Computed values

formula & symmetry & case & functional & longitudinal stiffness coefficient in the linear elastic regime [GPa] \\
\hline
BAs (boron monoarsenide) & F$\bar{4}$3m & in uniaxial strain normal to (111), lateral lattice held & DFT-r2SCAN & 348 \\